Computed values

formula & theory & remark & result \\
\hline
coherent epitaxial W film on Ag(111) & RPBE & the same calculation in r2SCAN+rVV10 missed its lab check on wetting & energy per atom to add monolayer 1 from the unstrained bulk metal (negative if it wets) 2.33 eV; energy per atom to add monolayer 2 from the unstrained bulk metal -0.31 eV; energy per atom to add monolayer 3 from the unstrained bulk metal 0.56 eV; change in surface energy from the first monolayer, against the bulk metal 4.86 J/m²; binding energy per atom of the first monolayer against free atoms (positive if bound) 5.33 eV; energy per atom to bury the first monolayer under the substrate's top layer -0.58 eV \\
pseudomorphically strained Mo thin film on an adsorbate-free Ti-terminated TiN(111) substrate & r²SCAN+rVV10 & this method missed its lab check on wetting; the slab's magnetism may be an artefact & energy per atom to add monolayer 1 from the unstrained bulk metal (negative if it wets) 0.70 eV; energy per atom to add monolayer 2 from the unstrained bulk metal -0.03 eV; energy per atom to add monolayer 3 from the unstrained bulk metal 0.48 eV; change in surface energy from the first monolayer, against the bulk metal 1.46 J/m²; binding energy per atom of the first monolayer against free atoms (positive if bound) 5.28 eV \\
pseudomorphic W on V(100) & rev-vdW-DF2 & the same calculation in r2SCAN+rVV10 missed its lab check on wetting & energy per atom to add monolayer 1 from the unstrained bulk metal (negative if it wets) 0.59 eV; energy per atom to add monolayer 2 from the unstrained bulk metal 0.31 eV; energy per atom to add monolayer 3 from the unstrained bulk metal 0.26 eV; change in surface energy from the first monolayer, against the bulk metal 1.07 J/m²; binding energy per atom of the first monolayer against free atoms (positive if bound) 8.14 eV; energy per atom to bury the first monolayer under the substrate's top layer -0.43 eV \\
pseudomorphic Re on Al(110) & RPBE & the same calculation in r2SCAN+rVV10 missed its lab check on wetting & energy per atom to add monolayer 1 from the unstrained bulk metal (negative if it wets) 1.14 eV; energy per atom to add monolayer 2 from the unstrained bulk metal 0.30 eV; energy per atom to add monolayer 3 from the unstrained bulk metal -0.19 eV; change in surface energy from the first monolayer, against the bulk metal 1.57 J/m²; binding energy per atom of the first monolayer against free atoms (positive if bound) 5.90 eV; energy per atom to bury the first monolayer under the substrate's top layer -1.18 eV \\
coherent epitaxial Pd film on Au(110) & rev-vdW-DF2 & the same calculation in r2SCAN+rVV10 missed its lab check on wetting & energy per atom to add monolayer 1 from the unstrained bulk metal (negative if it wets) 0.19 eV; energy per atom to add monolayer 2 from the unstrained bulk metal 0.25 eV; energy per atom to add monolayer 3 from the unstrained bulk metal 0.05 eV; change in surface energy from the first monolayer, against the bulk metal 0.25 J/m²; binding energy per atom of the first monolayer against free atoms (positive if bound) 3.84 eV; energy per atom to bury the first monolayer under the substrate's top layer -0.26 eV \\
coherent epitaxial V layer on clean TiN(100) & r²SCAN+rVV10 & this method missed its lab check on wetting & energy per atom to add monolayer 1 from the unstrained bulk metal (negative if it wets) 0.87 eV; energy per atom to add monolayer 2 from the unstrained bulk metal -0.28 eV; energy per atom to add monolayer 3 from the unstrained bulk metal -0.22 eV; change in surface energy from the first monolayer, against the bulk metal 1.56 J/m²; binding energy per atom of the first monolayer against free atoms (positive if bound) 4.04 eV \\
pseudomorphically strained Nb thin film on an adsorbate-free Ti-terminated TiN(111) substrate & r²SCAN+rVV10 & this method missed its lab check on wetting; the slab's magnetism may be an artefact & energy per atom to add monolayer 1 from the unstrained bulk metal (negative if it wets) 0.19 eV; energy per atom to add monolayer 2 from the unstrained bulk metal 0.05 eV; energy per atom to add monolayer 3 from the unstrained bulk metal 0.08 eV; change in surface energy from the first monolayer, against the bulk metal 0.40 J/m²; binding energy per atom of the first monolayer against free atoms (positive if bound) 6.57 eV \\
coherent epitaxial Al film on Ag(111) & PBEsol & the same calculation in r2SCAN+rVV10 missed its lab check on wetting & energy per atom to add monolayer 1 from the unstrained bulk metal (negative if it wets) -0.13 eV; energy per atom to add monolayer 2 from the unstrained bulk metal -0.05 eV; energy per atom to add monolayer 3 from the unstrained bulk metal 0.04 eV; change in surface energy from the first monolayer, against the bulk metal -0.29 J/m²; binding energy per atom of the first monolayer against free atoms (positive if bound) 3.94 eV; energy per atom to bury the first monolayer under the substrate's top layer -0.07 eV \\
pseudomorphic Rh on V(110) & RPBE & the same calculation in r2SCAN+rVV10 missed its lab check on wetting & energy per atom to add monolayer 1 from the unstrained bulk metal (negative if it wets) -0.78 eV; energy per atom to add monolayer 2 from the unstrained bulk metal 0.47 eV; energy per atom to add monolayer 3 from the unstrained bulk metal 0.19 eV; change in surface energy from the first monolayer, against the bulk metal -1.93 J/m²; binding energy per atom of the first monolayer against free atoms (positive if bound) 5.76 eV; energy per atom to bury the first monolayer under the substrate's top layer 0.52 eV \\
coherent epitaxial Cu film on Mo(100) & PBEsol & the same calculation in r2SCAN+rVV10 missed its lab check on wetting & energy per atom to add monolayer 1 from the unstrained bulk metal (negative if it wets) -0.29 eV; energy per atom to add monolayer 2 from the unstrained bulk metal -0.14 eV; energy per atom to add monolayer 3 from the unstrained bulk metal 0.21 eV; change in surface energy from the first monolayer, against the bulk metal -0.47 J/m²; binding energy per atom of the first monolayer against free atoms (positive if bound) 4.36 eV; energy per atom to bury the first monolayer under the substrate's top layer 1.24 eV \\
coherent epitaxial Pd film on Ti(0001) & RPBE & the same calculation in r2SCAN+rVV10 missed its lab check on wetting; the slab's magnetism may be an artefact; this method wrongly makes the bulk metal magnetic & energy per atom to add monolayer 1 from the unstrained bulk metal (negative if it wets) -1.29 eV; energy per atom to add monolayer 2 from the unstrained bulk metal 0.28 eV; energy per atom to add monolayer 3 from the unstrained bulk metal 0.11 eV; change in surface energy from the first monolayer, against the bulk metal -2.72 J/m² \\
coherent epitaxial Ir film on Pt(100) & r²SCAN+rVV10 & this method missed its lab check on wetting & energy per atom to add monolayer 1 from the unstrained bulk metal (negative if it wets) 0.76 eV; energy per atom to add monolayer 2 from the unstrained bulk metal -0.15 eV; change in surface energy from the first monolayer, against the bulk metal 1.57 J/m²; binding energy per atom of the first monolayer against free atoms (positive if bound) 6.82 eV \\